{"formula": "GaN", "case": "Co interstitial (Co_i), charge +2, spin 3/2, about C3v symmetry, nucleus: Co with 3 N at 2.04 Å and 6 Ga at 2.32 to 2.58 Å, part of the defect and with the most spin", "xc": "HSE06 hybrid DFT", "remark": "transition-metal guests' couplings missed their lab check; the orbital term is left out, and may be large", "principal ⁵⁹Co hyperfine value (smallest in size) [MHz]": -99.6, "principal ⁵⁹Co hyperfine value (middle in size) [MHz]": -150, "principal ⁵⁹Co hyperfine value (largest in size) [MHz]": -150, "core-polarization part of the isotropic ⁵⁹Co hyperfine coupling [MHz]": -211}
{"formula": "monoclinic HfO2", "case": "Co dopant on a Hf site (CoHf), charge 0, spin 5/2, about C1 symmetry, nucleus: Co with 6 O at 1.85 to 2.14 Å, part of the defect and with the most spin", "xc": "HSE06 hybrid DFT", "remark": "transition-metal guests' couplings missed their lab check; a lower, rearranged state exists; the orbital term is left out, and may be large", "principal ⁵⁹Co hyperfine value (smallest in size) [MHz]": -62.5, "principal ⁵⁹Co hyperfine value (middle in size) [MHz]": -159, "principal ⁵⁹Co hyperfine value (largest in size) [MHz]": -182, "core-polarization part of the isotropic ⁵⁹Co hyperfine coupling [MHz]": -167}
{"formula": "4H-SiC", "case": "Co interstitial (Co_i), 4H polytype, charge +1, spin 1, about C3v symmetry, nucleus: Co with 6 C at 2.12 to 2.29 Å and 6 Si at 2.12 to 2.53 Å, part of the defect and with the most spin", "xc": "HSE06 hybrid DFT", "remark": "transition-metal guests' couplings missed their lab check; the orbital term is left out, and may be large", "principal ⁵⁹Co hyperfine value (smallest in size) [MHz]": -144, "principal ⁵⁹Co hyperfine value (middle in size) [MHz]": -144, "principal ⁵⁹Co hyperfine value (largest in size) [MHz]": -153, "core-polarization part of the isotropic ⁵⁹Co hyperfine coupling [MHz]": -207}